DFT results

| Crystal | Space group | System | Theory | Specific surface energy [J/m^2] |
|---|---|---|---|---|
| CrB-type SrGe(110) surface | - | Sr-terminated, with Ge beneath | r²SCAN | 0.94 |
| monoclinic RbO<sub>3</sub>(10-1) surface | P2<sub>1</sub>/c, monoclinic | O-terminated, with Rb beneath | r²SCAN | 0.17 |
| α-NaFeO2-type HfSrN<sub>2</sub>(10-14) surface | - | N-terminated, with SrHf beneath | r²SCAN | 0.82 |
| O3-type TiNaS<sub>2</sub>(10-11) surface | - | terminated by half a plane of Na, with S beneath | r²SCAN | 0.56 |
| Ruddlesden-Popper Al<sub>2</sub>La<sub>2</sub>SrO<sub>7</sub>(103) surface | - | terminated by half a plane of Sr, with O beneath | r²SCAN | 1.48 |
| orthorhombic N<sub>2</sub>H<sub>8</sub>VOF<sub>4</sub>(010) surface | Pna2<sub>1</sub>, orthorhombic | H-terminated, with H (out of NH<sub>2</sub>), NH (out of NH<sub>2</sub>) and F beneath | r2SCAN+U+rVV10 | 0.27 |
| monoclinic Y<sub>6</sub>As<sub>3</sub>PSe<sub>2</sub>(001) surface | C2/m, monoclinic | terminated by half a plane of As, with Y and Se beneath | r²SCAN | 1.39 |
| orthorhombic BiSr<sub>3</sub>P(001) surface | Pnma, orthorhombic | terminated by 2 Sr, with Sr beneath | r2SCAN+rVV10 | 0.69 |